DFT results

H_O in low-density a-InGaZnO4 (5.53 g/cm³) (q = 0, d(H–Zn) = 1.82 Å, d(H–In) = 1.85 Å, d_min(H···O) = 2.33 Å) was studied in r2SCAN (remark: a learned potential made the glass), where its Bader charge of H equals -0.41 e. Within r2SCAN, an O vacancy holding one H in amorphous Ga-Zn oxide (Ga:Zn = 1:1) (charge 0, with H bonded to Ga at 1.66 Å, Ga at 1.83 Å, and 2.61 Å from the nearest O) (remark: a learned potential made the glass) is found to have a Bader charge of H of -0.44 e. an extra H atom in amorphous TiN (in one cell, at the highest saddle of the easiest endless path, with nearby atoms N 1.31, N 1.37, Ti 2.07, Ti 2.13, Ti 2.36, Ti 2.54, Ti 2.58 Å away) was studied in r2SCAN (remark: a learned potential made the glass), where its Bader charge of H equals 0.39 e, its rough partial volume of H equals 1.9 Å³ and its largest displacement of a host atom (one of N) equals 0.51 Å. Within r2SCAN, an excess hydrogen atom in a-W2N (single-cell value, site of lowest energy, neighbors W (1.85 Å), W (1.88 Å), W (1.94 Å)) (remark: a learned potential made the glass) is found to have a Bader charge of H of -0.41 e, a rough partial volume of H of 2.8 Å³ and a largest displacement of a host atom (one of N) of 1.43 Å. one H substituting for O in amorphous In-Ga-Zn oxide (In:Ga:Zn = 5:1:6) (charge state 0, H bonded to two In atoms (1.92 and 2.16 Å), closest O 2.53 Å away from H) was studied in r2SCAN (remark: a learned potential made the glass), where its Bader charge of H equals -0.45 e. H_i diffusion in hexagonal Pd2Si in P-62m (at the highest-energy saddle point for 3D diffusion, H coordinated by 2 Pd and 1 Si) was studied in r2SCAN, where its Bader charge of H equals -0.24 e and its Bader volume of H equals 3.3 Å³. H_i diffusion in orthorhombic TiSi2 in Fddd (axes a, b, c in order of increasing length, highest-energy saddle-point configuration for migration in the (001) plane, 2 Si and 1 Ti around H) was studied in r2SCAN, where its Bader charge of H equals -0.84 e and its Bader volume of H equals 5.1 Å³. Within r2SCAN, one H substituting for O in amorphous In-Ga-Zn oxide (In:Ga:Zn = 1:4:1) (charge state 0, H bonded to two Ga atoms (1.74 and 1.81 Å), closest O 2.44 Å away from H) (remark: a learned potential made the glass) is found to have a Bader charge of H of -0.48 e. Within r2SCAN, an excess hydrogen atom in a-Ta50N32O18 (in one cell, at the most stable site, with nearby atoms Ta 1.94, Ta 1.97, O 2.28 Å away) (remark: a learned potential made the glass) is found to have a Bader charge of H of -0.47 e, a rough partial volume of H of -1.3 Å³ and a largest displacement of a host atom (one of Ta) of 0.12 Å. Within r2SCAN, H_i diffusion in cubic PtAl2 in Fm-3m (at the highest-energy saddle point for 3D diffusion, H coordinated by 2 Al and 2 Pt) is found to have a Bader charge of H of -0.51 e and a Bader volume of H of 5.5 Å³. Within r2SCAN, H_i diffusion in tetragonal TiAl3 in I4/mmm (H adjacent to 2 Al and 1 Ti at the highest saddle for diffusion parallel to the (001) plane) is found to have a Bader charge of H of -1.06 e and a Bader volume of H of 7.1 Å³. Within r2SCAN, H in an interstitial site at the intrinsic (111) stacking fault in cubic Cu in Fm-3m is found to have a Bader charge of H (on the lowest site in the fault) of -0.28 e, a distance from H to its nearest atom (on the lowest site in the fault) of 1.83 Å, a Bader charge of H (far from the fault) of -0.28 e, a distance from H to its nearest atom (far from the fault) of 1.827 Å and a relaxation volume (far from the fault) of 2.8 Å³.